Calculations on LaAgZnGa2 [I-4m2] with DFT-r2SCAN yield an electric field gradient (EFG) Vzz at lanthanum nuclei of 6.10 ×10²¹ V/m², an asymmetry parameter of the electric field gradient at La of 0.00, a magnitude of the La quadrupole coupling constant of 30.4 MHz, a highest La NQR frequency of 6.51 MHz, an electric field gradient (EFG) Vzz at silver nuclei of -3.35 ×10²¹ V/m² and an asymmetry parameter of the electric field gradient at Ag of 0.00.

With r2SCAN+rVV10, we obtain for BaPbHgO2Br2 [Cm] an elastic stiffness C11 of 87.1 GPa, an elastic stiffness C12 of 31.1 GPa, an elastic stiffness C13 of 22.7 GPa, an elastic stiffness C22 of 60.8 GPa, an elastic stiffness C23 of 27.3 GPa and an elastic stiffness C33 of 48.8 GPa.

With DFT-r2SCAN, we obtain for Li4SrBi2 [R-3m, #166] a calculated minimum direct band gap of 1.28 eV and a calculated SOC-corrected band gap of 0.33 eV.

With DFT-r2SCAN, we obtain for YPd2Zn9 [I41/amd, #141] an electric field gradient (EFG) Vzz at yttrium nuclei of -0.23 ×10²¹ V/m², an asymmetry parameter of the electric field gradient at Y of 0.00, an electric field gradient (EFG) Vzz at palladium nuclei of -3.22 ×10²¹ V/m², an asymmetry parameter of the electric field gradient at Pd of 0.71, a magnitude of the Pd quadrupole coupling constant of 51.3 MHz and a highest Pd NQR frequency of 14.3 MHz.

With DFT-r2SCAN, we obtain for AgCu2MgO2(SeO4)2 [P1, #1] an electron effective mass along a direction 13° from [110] of 1.3 m_e, an electron effective mass at 20° from the a axis of 4.7 m_e and an electron effective mass at 6° from the normal to the ab plane of 20 m_e.

With DFT-r2SCAN, we obtain for Ba5Mg2In [Pbam, #55] a calculated E_gap of 0.00 eV.

With DFT-r2SCAN, we obtain for CaPd9Sb2 [P4/mmm] a formation energy of -0.44 eV/atom.

With DFT-r2SCAN, we obtain for CePdGa6 [P4/mmm, #123] a local magnetic moment on Ce of 1.01 μB.

With r2SCAN+rVV10, we obtain for Cs6IBr5 [C2/m, #12] a mean Bader atomic volume of cesium of 41.3 Å³, a mean Bader atomic volume of iodine of 61.4 Å³ and a mean Bader atomic volume of bromine of 49.1 Å³.

With DFT-r2SCAN, we obtain for ZrRhAu2 [P4/nmm, #129] a shear modulus G of 53.7 GPa, a Young's modulus of 146 GPa, a Poisson ratio of 0.36, a volumetric mass density of 14.1 g/cm^3, a bulk modulus B of 171 GPa and a Ranganathan–Ostoja-Starzewski anisotropy index of 0.65.

Calculations on MgCu2In [P63/mmc, #194] with DFT-r2SCAN yield a Cu 3d electron count per atom (filled states) of 9.8, a DOS-weighted average of E − EF over occupied Cu 3d states of -3.22 eV, an In 5s electron count per atom (filled states) of 1.5, a DOS-weighted average of E − EF over occupied In 5s states of -5.86 eV, an In 5p electron count per atom (filled states) of 2.9 and a DOS-weighted average of E − EF over occupied In 5p states of -3.09 eV.

With DFT-r2SCAN, we obtain for Ba8InSn2 [C2/m, #12] (remark: metallic, and in good metals electrons carry most of the heat) a bulk modulus divided by modulus of rigidity of 1.73, a longitudinal sound velocity of 2.50 km/s, a transverse elastic wave velocity vt of 1.43 km/s, an average sound velocity of 1.58 km/s, a Debye temperature θD of 131 K and a minimum lattice thermal conductivity of 0.23 W/mK.